Simulation summary

amorphous InGaZnO4 of low density (4.75 g/cm³), Zn atom (neighbours O at 1.88, 1.89, 1.96 and 2.26 Å; nearest metal Ga at 2.83 Å; 3.77 Å from the defect) at interstitial H (charge +1; as a hydroxyl; nearest metals Ga at 2.2 Å, Zn at 2.3 Å, Zn at 2.4 Å, In at 3.1 Å and Ga at 3.1 Å) by DFT-r2SCAN (remark: such values missed their lab check; a learned potential made the glass; includes a lasting rearrangement of the glass) => ⁶⁷Zn C_Q 36.5 MHz, electric-field-gradient (EFG) asymmetry η 0.28